Calculated properties

Task: estimate the r2SCAN result for yavapaiite-type BaO8P2Zr.
Answer: strongest Raman line 334 cm-1, strongest Raman line percent of area 20, strongest Raman line efficiency 55 ×10⁻⁹ per cm per sr, total Raman efficiency 270 ×10⁻⁹ per cm per sr and mean electronic permittivity 2.89

Task: estimate the r2SCAN result for rhombohedral double perovskite Ba2BiO6Sb.
Answer: strongest Raman line 685 cm-1, strongest Raman line percent of area 66, strongest Raman line efficiency 1100 ×10⁻⁹ per cm per sr, total Raman efficiency 1700 ×10⁻⁹ per cm per sr and mean electronic permittivity 4.90

Task: estimate the r2SCAN result for ClHOSr (P63mc, No. 186).
Answer: strongest Raman line 3765 cm-1, strongest Raman line percent of area 38, strongest Raman line efficiency 42 ×10⁻⁹ per cm per sr, total Raman efficiency 110 ×10⁻⁹ per cm per sr and mean electronic permittivity 2.63

Task: estimate the r2SCAN+rVV10 and r2SCAN result for HfP2S6 (R3, No. 146).
Answer: strongest Raman line 397 cm-1, strongest Raman line percent of area 26, strongest Raman line efficiency 1100 ×10⁻⁹ per cm per sr, total Raman efficiency 4500 ×10⁻⁹ per cm per sr and mean electronic permittivity 5.85

Q: What does r2SCAN give for stannite CuZn2InS4 (I-42m)?
A: The strongest Raman line is 292 cm-1, the strongest Raman line percent of area is 47, the strongest Raman line efficiency is 3200 ×10⁻⁹ per cm per sr, the total Raman efficiency is 6800 ×10⁻⁹ per cm per sr and the mean electronic permittivity is 6.57.

Q: What does r2SCAN+rVV10 and r2SCAN give for AgCl2Cs (P4/nmm, No. 129)?
A: The strongest Raman line is 76 cm-1, the strongest Raman line percent of area is 52, the strongest Raman line efficiency is 170 ×10⁻⁹ per cm per sr, the total Raman efficiency is 320 ×10⁻⁹ per cm per sr and the mean electronic permittivity is 3.05.

Task: estimate the r2SCAN+rVV10 and r2SCAN result for Ba4In2S5Te2 (P4/mbm, No. 127).
Answer: strongest Raman line 164 cm-1, strongest Raman line percent of area 16, strongest Raman line efficiency 750 ×10⁻⁹ per cm per sr, total Raman efficiency 4700 ×10⁻⁹ per cm per sr and mean electronic permittivity 5.83

Q: What does r2SCAN give for Ge2Na2S6Zn (Cc, No. 9)?
A: The strongest Raman line is 333 cm-1, the strongest Raman line percent of area is 27, the strongest Raman line efficiency is 560 ×10⁻⁹ per cm per sr, the total Raman efficiency is 2100 ×10⁻⁹ per cm per sr and the mean electronic permittivity is 4.41.

Task: estimate the r2SCAN result for Ge2La6S14Zn (P3, No. 143).
Answer: strongest Raman line 364 cm-1, strongest Raman line percent of area 37, strongest Raman line efficiency 1100 ×10⁻⁹ per cm per sr, total Raman efficiency 2800 ×10⁻⁹ per cm per sr and mean electronic permittivity 6.53

Q: What does r2SCAN give for Cd4Al6MoO16 (I-43m)?
A: The strongest Raman line is 964 cm-1, the strongest Raman line percent of area is 29, the strongest Raman line efficiency is 54 ×10⁻⁹ per cm per sr, the total Raman efficiency is 190 ×10⁻⁹ per cm per sr and the mean electronic permittivity is 2.98.

Q: What does r2SCAN+rVV10 and r2SCAN give for ScSiSe3 (R-3)?
A: The strongest Raman line is 158 cm-1, the strongest Raman line percent of area is 31, the strongest Raman line efficiency is 1700 ×10⁻⁹ per cm per sr, the total Raman efficiency is 5300 ×10⁻⁹ per cm per sr and the mean electronic permittivity is 7.19.

Q: What does r2SCAN+rVV10 and r2SCAN give for UO2(SeO3) (P21/m)?
A: The strongest Raman line is 809 cm-1, the strongest Raman line percent of area is 38, the strongest Raman line efficiency is 900 ×10⁻⁹ per cm per sr, the total Raman efficiency is 2400 ×10⁻⁹ per cm per sr and the mean electronic permittivity is 3.90.

Task: estimate the r2SCAN result for Ba2F6OSn (Cc, No. 9).
Answer: strongest Raman line 513 cm-1, strongest Raman line percent of area 28, strongest Raman line efficiency 34 ×10⁻⁹ per cm per sr, total Raman efficiency 120 ×10⁻⁹ per cm per sr and mean electronic permittivity 2.52

Task: estimate the r2SCAN result for O2Si (P21/c, No. 14).
Answer: strongest Raman line 194 cm-1, strongest Raman line percent of area 32, strongest Raman line efficiency 22 ×10⁻⁹ per cm per sr, total Raman efficiency 69 ×10⁻⁹ per cm per sr and mean electronic permittivity 2.21
In experiments on O2Si (α-quartz, P3121), the electronic permittivity is 2.4.

Task: estimate the r2SCAN result for LiNbO3-type ZnSnO3 (R3c).
Answer: strongest Raman line 470 cm-1, strongest Raman line percent of area 40, strongest Raman line efficiency 75 ×10⁻⁹ per cm per sr, total Raman efficiency 190 ×10⁻⁹ per cm per sr and mean electronic permittivity 4.32

Task: estimate the r2SCAN result for Cu2MgSe4Si (Pmn21, No. 31).
Answer: strongest Raman line 216 cm-1, strongest Raman line percent of area 46, strongest Raman line efficiency 3500 ×10⁻⁹ per cm per sr, total Raman efficiency 7500 ×10⁻⁹ per cm per sr and mean electronic permittivity 7.04

Task: estimate the r2SCAN+rVV10 and r2SCAN result for In2SnTe4 (I-4).
Answer: strongest Raman line 104 cm-1, strongest Raman line percent of area 55, strongest Raman line efficiency 110000 ×10⁻⁹ per cm per sr, total Raman efficiency 200000 ×10⁻⁹ per cm per sr and mean electronic permittivity 13.87

Q: What does r2SCAN give for GeNa2O3 (Cmc21, No. 36)?
A: The strongest Raman line is 803 cm-1, the strongest Raman line percent of area is 41, the strongest Raman line efficiency is 58 ×10⁻⁹ per cm per sr, the total Raman efficiency is 140 ×10⁻⁹ per cm per sr and the mean electronic permittivity is 2.57.

Task: estimate the r2SCAN result for MgN2Zr (R-3m, No. 166).
Answer: strongest Raman line 642 cm-1, strongest Raman line percent of area 79, strongest Raman line efficiency 1500 ×10⁻⁹ per cm per sr, total Raman efficiency 2000 ×10⁻⁹ per cm per sr and mean electronic permittivity 7.69

Q: What does r2SCAN+rVV10 and r2SCAN give for K3S4Sb (I-43m, No. 217)?
A: The strongest Raman line is 345 cm-1, the strongest Raman line percent of area is 58, the strongest Raman line efficiency is 1300 ×10⁻⁹ per cm per sr, the total Raman efficiency is 2300 ×10⁻⁹ per cm per sr and the mean electronic permittivity is 3.80.

Task: estimate the r2SCAN result for Au2O3 (Fdd2, No. 43).
Answer: strongest Raman line 387 cm-1, strongest Raman line percent of area 33, strongest Raman line efficiency 2200 ×10⁻⁹ per cm per sr, total Raman efficiency 6700 ×10⁻⁹ per cm per sr and mean electronic permittivity 7.95

Q: What does r2SCAN give for Mg2MoO7Se (P21, No. 4)?
A: The strongest Raman line is 963 cm-1, the strongest Raman line percent of area is 20, the strongest Raman line efficiency is 130 ×10⁻⁹ per cm per sr, the total Raman efficiency is 660 ×10⁻⁹ per cm per sr and the mean electronic permittivity is 3.06.

Task: estimate the r2SCAN result for MgO6Ta2 (Pbcn, No. 60).
Answer: strongest Raman line 910 cm-1, strongest Raman line percent of area 29, strongest Raman line efficiency 220 ×10⁻⁹ per cm per sr, total Raman efficiency 760 ×10⁻⁹ per cm per sr and mean electronic permittivity 4.19

Task: estimate the r2SCAN result for O5PbTi2 (Pmmn, No. 59).
Answer: strongest Raman line 865 cm-1, strongest Raman line percent of area 28, strongest Raman line efficiency 710 ×10⁻⁹ per cm per sr, total Raman efficiency 2600 ×10⁻⁹ per cm per sr and mean electronic permittivity 4.84

Task: estimate the r2SCAN+rVV10 and r2SCAN result for minyulite (KAl2(PO4)2(OH)·4H2O).
Answer: strongest Raman line 3422 cm-1, strongest Raman line percent of area 9, strongest Raman line efficiency 18 ×10⁻⁹ per cm per sr, total Raman efficiency 200 ×10⁻⁹ per cm per sr and mean electronic permittivity 2.43

Task: estimate the r2SCAN result for β′-MoO3 (P21/c, No. 14).
Answer: strongest Raman line 859 cm-1, strongest Raman line percent of area 38, strongest Raman line efficiency 5100 ×10⁻⁹ per cm per sr, total Raman efficiency 13000 ×10⁻⁹ per cm per sr and mean electronic permittivity 5.48
In the lab, MoO3 (Pnma) shows an electronic permittivity of 5.31.

Task: estimate the r2SCAN result for HgP2 (Pna21, No. 33).
Answer: strongest Raman line 440 cm-1, strongest Raman line percent of area 15, strongest Raman line efficiency 1600 ×10⁻⁹ per cm per sr, total Raman efficiency 11000 ×10⁻⁹ per cm per sr and mean electronic permittivity 11.65

Q: What does r2SCAN give for BeMgSe2 (I-42d, No. 122)?
A: The strongest Raman line is 178 cm-1, the strongest Raman line percent of area is 43, the strongest Raman line efficiency is 100 ×10⁻⁹ per cm per sr, the total Raman efficiency is 230 ×10⁻⁹ per cm per sr and the mean electronic permittivity is 4.94.

Task: estimate the r2SCAN result for HNdO (P4/nmm, No. 129).
Answer: strongest Raman line 1048 cm-1, strongest Raman line percent of area 27, strongest Raman line efficiency 190 ×10⁻⁹ per cm per sr, total Raman efficiency 710 ×10⁻⁹ per cm per sr and mean electronic permittivity 4.59

Q: What does r2SCAN give for Pb3TiO5 (P21)?
A: The strongest Raman line is 148 cm-1, the strongest Raman line percent of area is 21, the strongest Raman line efficiency is 390 ×10⁻⁹ per cm per sr, the total Raman efficiency is 1900 ×10⁻⁹ per cm per sr and the mean electronic permittivity is 5.03.

Task: estimate the r2SCAN result for proustite (Ag3AsS3).
Answer: strongest Raman line 356 cm-1, strongest Raman line percent of area 50, strongest Raman line efficiency 4500 ×10⁻⁹ per cm per sr, total Raman efficiency 8900 ×10⁻⁹ per cm per sr and mean electronic permittivity 7.50
In experiments on Ag3AsS3 (R3c), the electronic permittivity is 6.3 (proustite, along c, 295 K).

Q: What does r2SCAN give for B6F2O11Sr3 (P21, No. 4)?
A: The strongest Raman line is 330 cm-1, the strongest Raman line percent of area is 6, the strongest Raman line efficiency is 3.2 ×10⁻⁹ per cm per sr, the total Raman efficiency is 50 ×10⁻⁹ per cm per sr and the mean electronic permittivity is 2.64.